Ru(acac)2(CO)2 adsorbed on Ru(10-15) precovered with 1.2 acac per nm², 1.69 nm² cell, acac: acetylacetonate / RPBE//rev-vdW-DF2 (remark: the same calculation in rev-vdW-DF2 missed its lab check on clean surfaces; an adsorbed state may be short-lived; it binds differently on the clean surface) / change in adsorption energy relative to the clean surface (positive = weaker binding) 2.07 eV
BH3 adsorbed on Mo(110) precovered with 2.3 (Cp) per nm², 1.75 nm² cell / optB88-vdW//rev-vdW-DF2 (remark: the same calculation in rev-vdW-DF2 missed its lab check on clean surfaces; the clean surface's cell may differ in width) / change in adsorption energy relative to the clean surface (positive = weaker binding) -0.22 eV
adsorbed CH3O on the rhodium (211) surface already bearing 1.7 methylcyclopentadienyl groups per square nanometer, lateral cell area: 1.78 nm² / r2SCAN+rVV10//rev-vdW-DF2 (remark: the same calculation in rev-vdW-DF2 missed its lab check on clean surfaces; the layer has a lower arrangement that the search missed; the slab's lower magnetic state isn't used; the clean surface's cell may differ in width) / change in adsorption energy relative to the clean surface (positive = weaker binding) 0.09 eV
CH3 on the Ir(211) surface at a hexafluoroacetylacetonate precoverage of 1.6 nm⁻², 1.82 nm² cell, hfac: hexafluoroacetylacetonate / rev-vdW-DF2 (remark: this method missed its lab check on clean surfaces; the clean surface's cell may differ in width) / change in adsorption energy relative to the clean surface (positive = weaker binding) -0.04 eV